Computed values

1. Ta(NH)I* + H* → Ta(NH)* + HI* on the N-terminated ε-TaN(10-11) surface: optB88-vdW//rev-vdW-DF2 (remark: this method puts whole depositions too far uphill) reaction energy (each species adsorbed separately) 2.58 eV
2. H12Si108 model of a-Si:H with 10% H, reaction Si-H + HF → Si-F + H2 of one molecule with one Si-H bond, at one 1.49 Å bond picked for a low transition state, with the attacked Si bonded to H at 1.49, H at 1.49, Si at 2.30 and Si at 2.30 Å, and the leaving H to Si at 1.49 Å, the 1st of 2 such: r2SCAN+rVV10 (remark: barely checked against measurements; a learned potential made the glass; other bonds change too; probably about 0.2 eV too low, to judge by coupled cluster on molecules; the highest of 2 saddles) activation barrier (from the molecule's lowest state beside the bond) 1.32 eV
3. a-In-Zn-O (cation ratio In:Zn = 2:1), In atom (bonded to 5 O; 2.53 Å from the defect) at an O vacancy holding one H (charge -1; as H on metal; the missing O was bonded to 3 In and 1 Zn; nearest metals Zn at 1.8 Å, In at 1.8 Å, In at 2.2 Å, Zn at 2.9 Å and In at 3.2 Å): LAK on r2SCAN geometries (remark: such values missed their lab check, which had only other elements; a learned potential made the glass; it may ionize in a larger cell; metals trap two of the electrons, and in HSE06 such forms are almost never as stable as charge +1; the sign means little, as η is near 1) quadrupole coupling C_Q of ¹¹⁵In 69 MHz
4. SrAu2Si2 (#139), structure optimized with r2SCAN: DFT-r2SCAN ballistic conductance per area (across the (001) plane) 0.579 ×10¹⁵ S/m², ballistic conductance per area (across the (100) plane) 0.510 ×10¹⁵ S/m², ballistic conductance per area (across the (110) plane) 0.490 ×10¹⁵ S/m², ballistic conductance per area (across the (101) plane) 0.516 ×10¹⁵ S/m², ballistic conductance per area (across the (111) plane) 0.497 ×10¹⁵ S/m²